Within r2SCAN, Y3BiO3 (C2/m) is found to have a rms displacement along one axis at 298 K (Y) of 0.078 Å, a rms displacement along one axis at 298 K (Bi) of 0.084 Å and a rms displacement along one axis at 298 K (O) of 0.090 Å.

hexagonal elpasolite GaNaCs2F6 was studied in r2SCAN, where its rms displacement along one axis at 298 K (Cs) equals 0.124 Å, its rms displacement along one axis at 298 K (Na) equals 0.114 Å, its rms displacement along one axis at 298 K (Ga) equals 0.093 Å and its rms displacement along one axis at 298 K (F) equals 0.128 Å.

MnZnMgO4 (Imma) was studied in r2SCAN+U, where its rms displacement along one axis at 298 K (Mg) equals 0.068 Å, its rms displacement along one axis at 298 K (Zn) equals 0.073 Å, its rms displacement along one axis at 298 K (Mn) equals 0.055 Å and its rms displacement along one axis at 298 K (O) equals 0.067 Å.

SrCr2O4 (Pmmn) was studied in r2SCAN+U, where its rms displacement along one axis at 298 K (Sr) equals 0.078 Å, its rms displacement along one axis at 298 K (Cr) equals 0.058 Å and its rms displacement along one axis at 298 K (O) equals 0.070 Å.

Within r2SCAN+rVV10, K3SbSeS3 (R3c) is found to have a rms displacement along one axis at 298 K (K) of 0.192 Å, a rms displacement along one axis at 298 K (Sb) of 0.131 Å, a rms displacement along one axis at 298 K (Se) of 0.161 Å and a rms displacement along one axis at 298 K (S) of 0.153 Å.

Within r2SCAN+U, Mn2FeP3O12 (C2/c) is found to have a rms displacement along one axis at 298 K (Mn) of 0.071 Å, a rms displacement along one axis at 298 K (Fe) of 0.092 Å, a rms displacement along one axis at 298 K (P) of 0.070 Å and a rms displacement along one axis at 298 K (O) of 0.106 Å.

Within r2SCAN+rVV10, ZrMgSe3 (P2_1/m) is found to have a rms displacement along one axis at 298 K (Mg) of 0.119 Å, a rms displacement along one axis at 298 K (Zr) of 0.101 Å and a rms displacement along one axis at 298 K (Se) of 0.099 Å.

Li3SbO4 (lithium orthoantimonate) (P2/c) was studied in r2SCAN, where its rms displacement along one axis at 298 K (Li) equals 0.119 Å, its rms displacement along one axis at 298 K (Sb) equals 0.060 Å and its rms displacement along one axis at 298 K (O) equals 0.079 Å.

WTiZnBa3O9 (P6_3mc) was studied in r2SCAN, where its rms displacement along one axis at 298 K (Ba) equals 0.087 Å, its rms displacement along one axis at 298 K (Zn) equals 0.081 Å, its rms displacement along one axis at 298 K (Ti) equals 0.070 Å, its rms displacement along one axis at 298 K (W) equals 0.066 Å and its rms displacement along one axis at 298 K (O) equals 0.094 Å.

CuMgAs (P4/nmm) was studied in r2SCAN, where its rms displacement along one axis at 298 K (Mg) equals 0.110 Å, its rms displacement along one axis at 298 K (Cu) equals 0.127 Å and its rms displacement along one axis at 298 K (As) equals 0.091 Å.

Within r2SCAN+U, FeSiP3O11 (R-3c) is found to have a rms displacement along one axis at 298 K (Fe) of 0.074 Å, a rms displacement along one axis at 298 K (Si) of 0.073 Å, a rms displacement along one axis at 298 K (P) of 0.073 Å and a rms displacement along one axis at 298 K (O) of 0.098 Å.

Within r2SCAN, soluble anhydrite (calcium sulphate) (P6_222) is found to have a rms displacement along one axis at 298 K (Ca) of 0.092 Å, a rms displacement along one axis at 298 K (S) of 0.087 Å and a rms displacement along one axis at 298 K (O) of 0.115 Å.

Within r2SCAN, SnMgCa (P-62m) is found to have a rms displacement along one axis at 298 K (Ca) of 0.104 Å, a rms displacement along one axis at 298 K (Mg) of 0.109 Å and a rms displacement along one axis at 298 K (Sn) of 0.092 Å.

Within r2SCAN, BeAl2O4 (beryllium aluminum oxide) (Pnma) is found to have a rms displacement along one axis at 298 K (Be) of 0.064 Å, a rms displacement along one axis at 298 K (Al) of 0.053 Å and a rms displacement along one axis at 298 K (O) of 0.057 Å.

Within r2SCAN+U, Li3Fe2(PO4)3 (lithium iron(III) phosphate) (R-3) is found to have a rms displacement along one axis at 298 K (Li) of 0.120 Å, a rms displacement along one axis at 298 K (Fe) of 0.070 Å, a rms displacement along one axis at 298 K (P) of 0.067 Å and a rms displacement along one axis at 298 K (O) of 0.093 Å.

TiP2 (Pnma) was studied in r2SCAN, where its rms displacement along one axis at 298 K (Ti) equals 0.058 Å and its rms displacement along one axis at 298 K (P) equals 0.066 Å.